Relaxed structures from a DFT study of C on Ga's site at the Ga core of the perfect 60° dislocation in GaAs (F-43m)

They can include metastable forms and reference structures, such as a clean host or a free molecule. Learned potentials proposed many of the starting structures, and made any amorphous part.

The defect in the dipole's cell (As288CGa287, charge +1), relaxed in r2SCAN:
576
Lattice="18.9511 -19.7375 -0.8986 22.6495 19.7375 0.508 0 0 16.0337" pbc="T T T"
As 24.827 -0.434 -0.227
As 23.019 -3.706 0.014
Ga 18.35 -2.924 -0.025
Ga 25.326 -2.867 0.017
Ga 20.893 -9.425 0.149
Ga 23.188 -6.162 0.15
As 16.101 -3.755 0.084
As 20.643 -16.853 0.209
Ga 23.006 -15.982 0.183
As 23.158 -13.488 0.194
Ga 25.536 -12.75 0.239
As 25.536 -10.263 0.187
Ga 27.913 -9.434 0.247
As 20.88 -6.981 0.177
As 27.955 -6.918 0.207
Ga 16.26 -6.189 0.235
As 30.335 -3.435 0.188
Ga 16.123 -16.037 0.272
As 16.277 -13.582 0.327
Ga 18.576 -12.746 0.272
As 18.621 -10.289 0.277
Ga 30.302 -5.991 0.272
Ga 14.115 -9.479 0.366
As 14.013 -7.061 0.388
Ga 11.643 -3.016 0.419
As 11.138 -0.641 0.388
As 11.821 -10.286 0.5
Ga 32.879 -2.737 0.494
Ga 9.474 -6.367 0.623
As 7.162 -7.045 0.728
As 9.47 -3.985 0.748
As 40.426 -0.435 0.663
As 33.503 -0.316 0.738
Ga 35.914 0.446 0.696
As 36.462 2.87 0.839
Ga 5.168 -2.852 0.88
Ga 1.196 0.442 1.047
Ga 32.146 3.974 1.008
Ga 34.457 7.047 0.957
As 5.708 -0.433 1.077
Ga 8.134 0.333 1.072
As 8.818 2.748 1.141
As 29.909 3.115 1.144
As 32.143 6.363 1.059
Ga 27.567 7.077 1.242
Ga 29.821 10.284 1.166
Ga 11.355 3.45 1.264
As 11.309 6.002 1.251
Ga 13.649 6.918 1.326
As 13.651 9.441 1.276
As 27.529 9.497 1.259
Ga 25.332 13.587 1.342
Ga 25.449 3.744 1.414
As 18.405 6.147 1.408
As 25.318 6.188 1.355
Ga 20.712 6.977 1.404
As 20.669 9.439 1.378
Ga 15.999 10.268 1.35
Ga 22.976 10.277 1.353
As 23.028 12.735 1.382
As 16.062 12.757 1.355
Ga 18.424 13.554 1.397
As 25.503 16.041 1.422
As 14.445 -0.546 1.542
As 16.256 2.821 1.457
As 23.214 2.859 1.506
Ga 18.556 3.68 1.49
As 18.62 16.02 1.458
Ga 20.995 16.863 1.466
Ga 16.681 0.368 1.657
Ga 23.624 0.422 1.733
As 21.368 -0.441 1.751
As 28.278 -0.355 1.775
As 19.525 -3.717 2.023
Ga 21.799 -2.878 1.988
As 26.607 -3.652 2.064
Ga 14.933 -2.927 2.072
Ga 28.953 -2.767 2.122
Ga 30.273 0.909 2.067
Ga 19.533 -16.024 2.223
Ga 22.03 -12.716 2.233
As 22.08 -10.254 2.18
Ga 24.409 -9.447 2.216
As 17.421 -7.01 2.231
As 24.39 -6.972 2.164
Ga 19.693 -6.164 2.171
Ga 26.718 -6.13 2.188
As 17.201 -16.885 2.261
As 19.71 -13.563 2.264
Ga 15.184 -12.73 2.348
As 29.084 -10.314 2.28
Ga 17.481 -9.452 2.286
As 31.472 -6.888 2.307
As 15.206 -10.296 2.377
Ga 12.87 -6.266 2.413
As 12.753 -3.854 2.399
Ga 10.66 -9.52 2.531
Ga 33.852 -6.124 2.454
As 34.013 -3.639 2.505
As 10.616 -7.123 2.598
Ga 36.451 -2.865 2.569
As 36.97 -0.433 2.687
Ga 39.352 0.418 2.678
Ga 6.075 -6.202 2.758
Ga 8.46 -3.092 2.796
Ga 32.574 0.732 2.788
As 6.157 -3.768 2.861
Ga 35.466 3.79 2.864
As 35.544 6.212 2.944
As 2.269 -0.409 3.046
As 33.175 3.088 2.982
As 9.047 -0.724 3.102
Ga 4.64 0.462 3.068
As 5.186 2.903 3.092
Ga 7.64 3.633 3.133
Ga 31.005 7.119 3.087
As 30.982 9.52 3.143
Ga 28.766 3.908 3.166
As 7.74 6.127 3.153
As 28.726 6.315 3.227
Ga 10.125 6.895 3.228
As 12.663 2.706 3.307
Ga 12.467 10.318 3.251
Ga 26.402 10.307 3.282
As 26.428 12.743 3.33
Ga 13.144 0.235 3.424
As 26.603 2.916 3.424
Ga 14.989 3.627 3.42
As 14.875 6.116 3.354
As 21.886 6.159 3.414
Ga 17.204 6.961 3.398
Ga 24.165 7.007 3.364
As 17.173 9.44 3.364
As 24.119 9.456 3.35
Ga 19.506 10.26 3.382
As 19.57 12.726 3.399
Ga 21.9 13.562 3.395
Ga 24.431 16.891 3.44
As 19.769 2.857 3.521
Ga 22.043 3.703 3.494
As 22.096 16.022 3.46
As 17.903 -0.446 3.718
Ga 20.162 0.412 3.713
Ga 27.048 0.502 3.727
As 24.828 -0.43 3.781
As 23.02 -3.703 4.021
Ga 18.335 -2.875 4.003
Ga 25.326 -2.864 4.023
As 16.101 -3.751 4.095
As 20.643 -16.856 4.219
Ga 23.015 -16.007 4.216
As 23.178 -13.536 4.244
As 25.587 -10.267 4.239
Ga 20.923 -9.442 4.23
As 20.879 -6.986 4.174
As 27.955 -6.918 4.214
Ga 16.263 -6.188 4.232
Ga 23.184 -6.162 4.15
As 30.338 -3.434 4.198
Ga 16.123 -16.039 4.278
As 16.277 -13.584 4.336
Ga 25.544 -12.757 4.26
Ga 18.577 -12.743 4.274
As 18.628 -10.287 4.273
Ga 27.938 -9.436 4.278
Ga 30.299 -5.99 4.28
Ga 14.071 -9.477 4.396
As 14.013 -7.057 4.4
Ga 11.647 -3.02 4.426
As 11.139 -0.645 4.396
As 11.793 -10.288 4.522
Ga 32.879 -2.738 4.503
Ga 9.478 -6.37 4.632
As 7.166 -7.048 4.736
As 40.426 -0.438 4.673
As 33.504 -0.317 4.748
Ga 35.915 0.443 4.703
As 9.474 -3.987 4.755
As 36.462 2.867 4.848
Ga 5.166 -2.837 4.886
Ga 32.142 3.972 5.018
Ga 34.449 7.044 4.971
As 5.699 -0.409 5.082
Ga 8.128 0.342 5.079
Ga 1.196 0.443 5.057
As 8.807 2.758 5.147
As 32.137 6.361 5.07
As 29.906 3.113 5.153
Ga 29.833 10.282 5.176
Ga 11.348 3.455 5.271
As 11.299 6.008 5.257
Ga 13.641 6.92 5.333
Ga 27.57 7.077 5.251
As 13.634 9.443 5.283
As 27.538 9.497 5.269
Ga 25.45 3.744 5.423
As 18.405 6.149 5.417
As 25.321 6.189 5.364
Ga 20.712 6.979 5.413
As 20.67 9.441 5.386
Ga 15.988 10.267 5.357
Ga 22.976 10.28 5.362
As 23.028 12.738 5.39
As 16.059 12.756 5.363
Ga 18.422 13.553 5.406
Ga 25.332 13.591 5.35
As 25.503 16.046 5.429
As 16.254 2.828 5.471
As 23.215 2.86 5.514
Ga 18.555 3.683 5.5
As 18.619 16.018 5.467
Ga 20.994 16.861 5.475
As 14.445 -0.542 5.552
Ga 16.678 0.378 5.678
Ga 23.624 0.423 5.742
As 21.368 -0.44 5.759
As 28.278 -0.356 5.784
As 19.525 -3.714 6.031
Ga 21.799 -2.877 5.993
As 26.607 -3.654 6.071
Ga 14.932 -2.924 6.08
Ga 28.953 -2.768 6.131
Ga 30.272 0.907 6.077
Ga 19.533 -16.024 6.231
Ga 24.409 -9.447 6.241
As 17.421 -7.009 6.233
As 24.39 -6.973 6.168
Ga 19.693 -6.163 6.16
Ga 26.718 -6.131 6.194
As 17.201 -16.885 6.268
As 19.71 -13.564 6.269
Ga 22.031 -12.717 6.257
As 22.08 -10.254 6.286
As 29.083 -10.314 6.314
Ga 17.481 -9.452 6.27
As 31.472 -6.889 6.315
Ga 15.184 -12.73 6.353
As 15.207 -10.296 6.384
Ga 12.873 -6.264 6.424
As 12.753 -3.852 6.412
Ga 33.852 -6.125 6.463
As 34.013 -3.639 6.515
Ga 10.666 -9.519 6.562
As 10.618 -7.122 6.611
Ga 36.451 -2.865 6.579
As 36.97 -0.433 6.696
Ga 39.352 0.417 6.686
Ga 6.074 -6.201 6.762
Ga 8.462 -3.091 6.8
Ga 32.573 0.732 6.796
As 6.158 -3.766 6.86
Ga 35.466 3.79 6.872
As 33.175 3.087 6.991
As 35.544 6.212 6.954
As 9.048 -0.722 7.102
As 2.269 -0.41 7.056
Ga 4.641 0.463 7.093
As 5.186 2.903 7.131
Ga 31.005 7.118 7.101
Ga 7.64 3.633 7.151
Ga 28.766 3.906 7.177
As 7.74 6.126 7.178
As 28.726 6.313 7.239
Ga 10.125 6.894 7.245
As 30.986 9.52 7.162
As 12.662 2.708 7.312
Ga 12.466 10.317 7.272
Ga 26.401 10.305 7.287
As 26.428 12.743 7.337
Ga 13.141 0.237 7.431
As 26.602 2.913 7.434
Ga 14.986 3.633 7.429
As 14.874 6.12 7.36
As 21.885 6.155 7.422
Ga 17.204 6.963 7.406
Ga 24.164 7.004 7.372
As 17.174 9.441 7.368
As 24.118 9.454 7.357
Ga 19.506 10.26 7.389
As 19.57 12.727 7.407
Ga 21.9 13.562 7.404
Ga 24.43 16.891 7.45
As 19.766 2.851 7.53
Ga 22.04 3.698 7.503
As 22.096 16.022 7.47
As 17.906 -0.467 7.733
Ga 20.158 0.404 7.721
Ga 27.048 0.498 7.735
As 24.827 -0.434 7.79
As 23.019 -3.706 8.028
Ga 18.346 -2.91 8.028
Ga 25.326 -2.868 8.03
As 16.1 -3.75 8.104
As 20.643 -16.854 8.228
Ga 23.005 -15.982 8.249
As 20.88 -6.984 8.171
As 27.955 -6.921 8.222
Ga 16.262 -6.184 8.229
Ga 23.188 -6.163 8.152
As 30.336 -3.436 8.207
Ga 16.124 -16.038 8.283
As 16.277 -13.583 8.343
As 23.158 -13.488 8.296
Ga 25.536 -12.752 8.281
Ga 18.576 -12.747 8.275
As 18.619 -10.291 8.267
As 25.535 -10.265 8.289
Ga 20.892 -9.425 8.311
Ga 27.913 -9.436 8.309
Ga 30.302 -5.992 8.289
Ga 14.123 -9.477 8.428
As 14.017 -7.058 8.412
Ga 11.643 -3.016 8.434
As 11.137 -0.64 8.404
As 11.828 -10.285 8.545
Ga 32.879 -2.738 8.513
Ga 9.474 -6.367 8.64
As 7.162 -7.046 8.742
As 40.426 -0.435 8.683
Ga 35.915 0.445 8.711
As 9.469 -3.984 8.763
As 33.504 -0.316 8.757
Ga 5.168 -2.851 8.891
As 36.463 2.869 8.856
Ga 32.145 3.973 9.029
Ga 34.458 7.047 8.984
As 5.708 -0.432 9.087
Ga 8.134 0.335 9.085
Ga 1.197 0.441 9.066
As 32.144 6.362 9.082
As 8.818 2.749 9.153
As 29.909 3.111 9.163
Ga 29.822 10.283 9.184
Ga 11.354 3.451 9.28
As 11.309 6.003 9.265
Ga 13.648 6.92 9.342
Ga 27.565 7.072 9.26
As 13.651 9.442 9.29
As 27.529 9.493 9.277
Ga 25.444 3.734 9.433
As 18.404 6.147 9.424
As 25.316 6.181 9.372
Ga 20.711 6.978 9.421
As 20.669 9.44 9.393
Ga 15.999 10.269 9.365
Ga 22.975 10.278 9.369
As 23.028 12.735 9.398
As 16.062 12.757 9.371
Ga 18.424 13.554 9.415
Ga 25.332 13.588 9.358
As 25.503 16.041 9.437
As 16.253 2.828 9.476
As 23.209 2.847 9.523
Ga 18.555 3.681 9.508
As 18.62 16.02 9.476
Ga 20.995 16.862 9.485
As 14.445 -0.544 9.559
Ga 16.677 0.377 9.681
As 21.359 -0.461 9.767
As 28.277 -0.359 9.793
Ga 23.615 0.405 9.75
Ga 21.79 -2.903 10.004
As 19.539 -3.786 10.066
As 26.603 -3.659 10.08
Ga 14.928 -2.927 10.09
Ga 28.952 -2.769 10.141
Ga 30.272 0.906 10.093
Ga 19.532 -16.037 10.241
As 17.41 -7.004 10.242
As 24.399 -6.968 10.171
Ga 19.709 -6.266 10.19
Ga 26.733 -6.131 10.203
As 17.199 -16.881 10.277
As 19.703 -13.572 10.272
Ga 21.994 -12.691 10.332
As 29.112 -10.319 10.309
Ga 17.578 -9.43 10.297
Ga 24.367 -9.423 10.316
As 31.477 -6.887 10.324
Ga 15.202 -12.723 10.367
As 15.284 -10.29 10.429
Ga 12.869 -6.261 10.431
As 12.747 -3.85 10.418
As 21.927 -10.157 10.522
Ga 33.856 -6.123 10.471
As 34.015 -3.638 10.523
Ga 10.654 -9.52 10.56
As 10.614 -7.122 10.617
Ga 36.452 -2.863 10.588
As 36.971 -0.431 10.704
Ga 39.351 0.419 10.697
Ga 6.073 -6.204 10.772
Ga 8.459 -3.092 10.81
Ga 32.577 0.734 10.807
As 6.156 -3.771 10.872
Ga 35.474 3.794 10.882
As 33.182 3.09 11.001
As 35.559 6.218 10.966
As 9.047 -0.725 11.113
As 2.27 -0.415 11.063
Ga 4.647 0.44 11.09
As 5.203 2.871 11.121
Ga 30.999 7.114 11.107
Ga 7.653 3.622 11.155
Ga 28.756 3.893 11.185
As 7.757 6.115 11.177
As 28.72 6.303 11.245
As 30.976 9.517 11.165
As 12.666 2.705 11.322
Ga 10.138 6.889 11.251
Ga 12.485 10.319 11.274
Ga 26.397 10.304 11.296
As 26.426 12.741 11.345
Ga 13.143 0.234 11.44
As 26.593 2.893 11.443
Ga 14.989 3.63 11.438
As 14.877 6.118 11.37
As 21.883 6.153 11.43
Ga 17.206 6.962 11.414
Ga 24.162 7.002 11.379
As 17.177 9.44 11.378
As 24.115 9.452 11.365
Ga 19.508 10.259 11.398
As 19.571 12.726 11.416
Ga 21.901 13.561 11.412
As 19.766 2.848 11.537
Ga 22.04 3.696 11.51
As 22.096 16.02 11.477
Ga 24.431 16.887 11.457
As 17.904 -0.465 11.732
Ga 20.159 0.4 11.729
Ga 27.03 0.471 11.744
As 24.806 -0.473 11.798
As 22.974 -3.785 12.037
Ga 18.344 -2.902 12.018
Ga 25.296 -2.92 12.04
As 16.1 -3.753 12.111
As 20.644 -16.865 12.236
Ga 23.023 -16.041 12.232
C 20.922 -9.45 12.247
As 20.893 -7.334 12.204
As 27.964 -6.918 12.232
Ga 23.173 -6.27 12.17
As 30.34 -3.432 12.215
Ga 16.154 -16.002 12.294
As 23.198 -13.57 12.261
Ga 25.561 -12.77 12.277
Ga 18.666 -12.688 12.288
As 25.616 -10.277 12.256
As 18.941 -10.158 12.276
Ga 27.966 -9.433 12.297
Ga 16.259 -6.188 12.25
Ga 30.308 -5.988 12.298
As 16.336 -13.524 12.352
Ga 14.092 -9.476 12.414
As 14.011 -7.057 12.417
Ga 11.641 -3.016 12.444
As 11.137 -0.641 12.412
As 11.807 -10.286 12.539
Ga 32.884 -2.734 12.521
Ga 9.473 -6.368 12.648
As 40.426 -0.439 12.69
Ga 35.926 0.457 12.72
As 7.161 -7.048 12.752
As 9.468 -3.985 12.772
As 33.513 -0.312 12.765
Ga 5.168 -2.852 12.903
As 36.487 2.888 12.864
Ga 32.143 3.974 13.034
Ga 34.453 7.046 12.987
As 5.706 -0.432 13.099
Ga 8.133 0.332 13.096
Ga 1.197 0.434 13.074
As 32.14 6.362 13.087
As 8.82 2.745 13.164
As 29.907 3.113 13.171
Ga 29.821 10.282 13.191
Ga 11.357 3.449 13.289
As 11.313 6.001 13.275
Ga 27.564 7.072 13.266
As 13.652 9.442 13.3
As 27.528 9.493 13.284
Ga 25.444 3.734 13.439
As 18.405 6.146 13.433
As 25.316 6.18 13.379
Ga 13.651 6.919 13.351
Ga 20.712 6.977 13.429
As 20.669 9.439 13.402
Ga 16 10.268 13.374
Ga 22.975 10.277 13.377
As 23.027 12.735 13.406
As 16.063 12.757 13.38
Ga 18.425 13.553 13.423
Ga 25.331 13.587 13.366
As 25.502 16.041 13.446
As 16.255 2.823 13.485
As 23.21 2.846 13.53
Ga 18.555 3.679 13.516
As 18.621 16.019 13.484
Ga 20.996 16.86 13.492
As 14.445 -0.546 13.567
Ga 16.679 0.372 13.688
As 21.361 -0.462 13.774
As 28.277 -0.359 13.801
Ga 23.616 0.405 13.758
As 21.925 -10.159 13.978
As 19.543 -3.793 14.015
Ga 21.794 -2.903 14.01
As 26.602 -3.659 14.089
Ga 14.929 -2.929 14.097
Ga 28.95 -2.769 14.145
Ga 30.273 0.906 14.088
Ga 19.531 -16.037 14.245
Ga 21.993 -12.694 14.192
Ga 24.362 -9.423 14.174
As 24.398 -6.966 14.195
Ga 19.71 -6.269 14.176
Ga 26.732 -6.131 14.213
As 17.198 -16.881 14.286
As 19.703 -13.572 14.293
As 29.112 -10.319 14.32
Ga 17.578 -9.432 14.288
As 17.41 -7.007 14.257
As 31.476 -6.887 14.333
Ga 15.201 -12.722 14.365
As 15.278 -10.29 14.367
Ga 12.868 -6.261 14.439
As 12.748 -3.85 14.427
Ga 33.856 -6.123 14.48
As 34.015 -3.637 14.531
Ga 10.653 -9.519 14.565
As 10.614 -7.121 14.625
Ga 36.452 -2.863 14.594
As 36.971 -0.43 14.713
Ga 39.35 0.419 14.701
Ga 6.073 -6.204 14.781
Ga 8.459 -3.093 14.82
Ga 32.576 0.734 14.81
As 6.156 -3.771 14.882
Ga 35.473 3.795 14.885
As 33.18 3.09 15.005
As 35.558 6.218 14.965
As 9.047 -0.725 15.123
As 2.27 -0.416 15.073
Ga 4.647 0.439 15.105
As 5.202 2.871 15.135
Ga 31.002 7.119 15.115
Ga 7.653 3.621 15.163
Ga 28.764 3.907 15.193
As 7.757 6.115 15.189
As 30.976 9.52 15.172
As 12.666 2.704 15.331
As 28.723 6.313 15.253
Ga 10.138 6.888 15.258
Ga 12.486 10.319 15.285
Ga 26.397 10.304 15.304
Ga 13.143 0.233 15.448
Ga 14.99 3.629 15.445
As 14.878 6.117 15.379
As 21.884 6.152 15.438
Ga 17.206 6.961 15.423
Ga 24.163 7.002 15.387
As 17.177 9.439 15.388
As 24.115 9.452 15.374
Ga 19.508 10.259 15.407
As 19.571 12.726 15.424
As 26.426 12.741 15.354
Ga 21.901 13.56 15.421
As 19.766 2.847 15.545
As 26.601 2.913 15.45
Ga 22.04 3.695 15.518
As 22.096 16.02 15.486
Ga 24.431 16.887 15.467
As 17.909 -0.479 15.732
Ga 20.16 0.399 15.736
Ga 27.047 0.499 15.752
